DFT results

tetragonal ordered Hf₀.₂₅Ti₀.₇₅Zn (space group I4/mmm, No. 139) by MACE-MPA-0 (machine-learned potential) (remark: without LO-TO splitting) => highest Γ-point phonon frequency 241 1/cm
triclinic Ag₂Zn₂AlInSe₆ (space group P1, No. 1) by PET-MAD-S 1.6 (machine-learned potential) => bulk modulus B_0 53 GPa
triclinic InGaBi₂O₈ (space group P-1, No. 2) by TPSSh => calculated bandgap 0.58 eV
tetragonal MgHf₂Au₃ (space group P4/mmm, No. 123), at 7.5 gigapascals by PET-OMat-S (machine-learned potential) => mean atomic volume 17.9 A^3/atom
tetragonal Mg₃Zn₂Sn (space group P4/mmm, No. 123) by vdW-DF-cx (remark: doubtful: it includes the strain energy of another functional's geometry) => ΔH_f -0.10 eV/atom
trigonal CsLuCdBr₆ (space group P312, No. 149) by PBEsol => bulk modulus B_0 13 GPa
rhombohedral MnCo₂Al₄ (space group R-3m, No. 166) by PBEsol (remark: not the ground state) => C13 69.04 GPa, C33 276.9 GPa, C44 80.35 GPa, largest single-site spin moment (m_max) 2.684 Bohr magnetons, Hill-averaged Poisson ratio 0.259, longitudinal wave speed c_L in a polycrystal 7.170 km/s
tetragonal Hg₃SeTe₂ (space group I-4m2, No. 119), uniaxial strain ∥ [100]: -2.25% by BLYP => E_strained − E_unstrained 2.013 meV/atom, uniaxial stress σ (positive in tension) -0.783 GPa
Cr2InGaO6 (space group Pm) by PBEsol (remark: doubtful: the cells may differ in a second way, such as a distortion that only some of them made, so their differences needn't come from the stated change) => lowest Γ-point phonon frequency excluding acoustic modes (imaginary reported as negative) 94.90 1/cm
tetragonal CaTaNO₂ (space group P4mm, No. 99) by RPA@r2SCAN => ΔH_f -2.50 eV/atom
RuCo2Ag (space group P3m1) by optB86b-vdW => magnetic moment 0.73 Bohr magnetons per atom
hexagonal Zr₃IrCoNiAl₃ (space group P-6, No. 174) by HSE06 (remark: doubtful: it relaxed to a cell whose proportions differ from the given one's by over 8%) => mean atomic volume 16.1 A^3/atom
tetragonal In₃Ga₂Al₂As₇ (space group I-4m2, No. 119) by HSE06 (remark: without LO-TO splitting) => highest Γ-point phonon frequency 376 1/cm
trigonal InSiO₃ (space group P-31m, No. 162) by r2SCAN => orientationally averaged electronic relative permittivity ε_r,∞ 3.475, n_avg (long-wavelength limit, mean over directions) 1.864, signed birefringence (n_ε − n_ω) 0.029
rhombohedral RbCl₃ (space group R-3m, No. 166) by PBEsol => ΔH_f -1.07 eV/atom
Ti2In (space group P63/mmc) by LDA => D(E) averaged from about 0.2 eV below to about 0.2 eV above E_F 1.284 states/eV per atom
orthorhombic LaIn (space group Cmcm, No. 63) by HSE06 (remark: without LO-TO splitting) => highest Γ-point phonon frequency 147 1/cm
Rb2Au2HfS4 (space group C222) by PET-OMat-S (machine-learned potential) => mean atomic volume 27.8 A^3/atom
Sc2TeSe3 (space group P1) by HSE06 => hole effective mass (harmonic mean over directions) 0.380 m_e, excess enthalpy over a mechanical mixture of C2/m ScSe₂ and C2/m ScTe₂ 14.88 meV/atom
rhombohedral Al₅P₂As₂Sb (space group R3m, No. 160) by GW (G₀W₀@HSE06) => calculated minimum direct band gap 1.895 eV
cubic In₃Au₄Sn (space group Im-3m, No. 229) by PBEsol => ΔH_f -0.08 eV/atom
orthorhombic Zn₃STe₂ (space group Imm2, No. 44) by PET-MAD-S 1.6 (machine-learned potential) => bulk modulus B_0 54 GPa
orthorhombic Ca₃SnF₂ (space group Cmcm, No. 63), +1.6% equibiaxial strain in (001), other strain components zero by PBEsol (remark: without LO-TO splitting) => highest Γ-point phonon frequency 389 1/cm
rhombohedral Na₄ZnAs₂ (space group R-3m, No. 166), -1.6% biaxial strain parallel to (0001) by HSE06 => calculated minimum direct band gap 1.336 eV, E_strained − E_unstrained 2.438 meV/atom, average in-plane stress (σ_xx + σ_yy)/2 (tensile > 0) -0.924 GPa